{"compound": "LiRuIn2", "space_group": "Fm-3m", "system": "+1.5% biaxial strain in the (110) plane", "method": "PBE", "DOS within ~0.2 eV of EF [states/eV per atom]": 0.535, "average Fermi velocity [10⁵ m/s]": 6.052, "strain energy per atom [meV per atom]": 4.713, "mean biaxial stress (tension positive) [GPa]": 2.611}